{"formula": "PbSb2Te4", "sg": "No. 166", "xc": "r2SCAN+rVV10", "V/N [Å³/atom]": 33}
{"formula": "Bi2HfO4Br2", "sg": "I4/mmm", "xc": "r2SCANh", "net spin moment [μB per atom]": 0.0}
{"formula": "Li5ZnSnSb", "sg": "No. 160", "xc": "r2SCAN+rVV10", "crystal density [g/cm3]": 4.14, "energy relative to the most stable decomposition products [meV/atom]": 27, "cohesive energy (E_coh) [eV atom⁻¹]": 2.52}
{"formula": "gamma-ferric oxyhydroxide", "sg": "No. 36", "xc": "r2SCAN+rVV10", "net spin moment [μB per atom]": 0.0}
{"formula": "NaVF3", "sg": "R3c", "xc": "r2SCAN+U", "E_f [eV atom⁻¹]": -3.0}
{"formula": "TlCuSb2Te4", "sg": "No. 36", "xc": "r2SCAN+rVV10", "net spin moment [μB per atom]": 0.0}
{"formula": "BC", "sg": "No. 186", "xc": "PBE", "crystal density [g/cm3]": 2.80, "energy relative to the most stable decomposition products [meV/atom]": 563, "cohesive energy (E_coh) [eV atom⁻¹]": 6.56, "DOS at EF [per eV per atom]": 0.28}
{"formula": "FeMoO4", "sg": "I41md", "xc": "r2SCAN", "computed VBM–CBM gap [eV]": 0.0}
{"formula": "PH3Cl2", "sg": "No. 160", "xc": "r2SCAN+D4", "V/N [Å³/atom]": 16}
{"formula": "BaSnS3", "sg": "No. 62", "xc": "HSE06", "computed minimum direct band gap [eV]": 1.94}
{"formula": "Tl2Cu3FeSe4", "sg": "P42/mcm", "xc": "r2SCAN+rVV10", "E_f [eV atom⁻¹]": -0.4}
{"formula": "Gd2NiCu", "sg": "Amm2", "xc": "r2SCAN", "crystal density [g/cm3]": 8.57, "energy relative to the most stable decomposition products [meV/atom]": 2, "cohesive energy (E_coh) [eV atom⁻¹]": 4.39, "DOS at EF [per eV per atom]": 0.78}